First-principles data

trigonal VMo₂TaSe₈ in #156, uniaxial [112̄0] strain of +1.5%, laterally clamped; r2SCAN+rVV10; net magnetization: 0.14 Bohr magnetons per atom
rhombohedral MgFeCl₆ in #148, AFM, alternating (0001) planes; DFT-PBEsol; net magnetization: 0.00 Bohr magnetons per atom
rhombohedral Y₂ScTiO₆ in #148; B1WC; net magnetization: 0.10 Bohr magnetons per atom
TiAlO3 in Pnma, -3% uniaxial strain along [010]; DFT-r2SCAN; net magnetization: 0.20 Bohr magnetons per atom
trigonal RbCrVCl₆ in #163; DFT-r2SCAN; net magnetization: 0.67 Bohr magnetons per atom
hexagonal RhCo₆Pt in #187; DFT-r2SCAN; net magnetization: 1.57 Bohr magnetons per atom
tetragonal Fe₇Co₅PtNi in #99, at 5 GPa; DFT-r2SCAN; net magnetization: 2.22 Bohr magnetons per atom
orthorhombic Fe₅Ga in #65; mBEEF; net magnetization: 2.18 Bohr magnetons per atom
cubic BaSrLaFeO₆ in #216; TM (remark: not the ground state); net magnetization: 0.30 Bohr magnetons per atom
Fr2CuCl5 in P4/mmm, +1.5% biaxial strain in the (001) plane, other dimensions held; DFT-PBEsol (remark: doubtful: the k-mesh, or the interpolation on it, may be too coarse); net magnetization: 0.09 Bohr magnetons per atom
hexagonal MoFe₇ in #187; PBEsol+SOC; net magnetization: 0.11 Bohr magnetons per atom
tetragonal NdPd₂Ge₂ in #139; PBEsol+SOC; net magnetization: 0.69 Bohr magnetons per atom
SmPt2Zn2 in P4/mmm; DFT-PBEsol; net magnetization: 1.16 Bohr magnetons per atom
Mn3Fe4 in I4/mmm; GAM; net magnetization: 1.86 Bohr magnetons per atom
cubic TaFe₄Hg in #216; DFT-HSE06; net magnetization: 1.71 Bohr magnetons per atom
tetragonal MnIr₂Al₃ in #123, -2.4% biaxial strain parallel to (110); optB86b-vdW; net magnetization: 0.24 Bohr magnetons per atom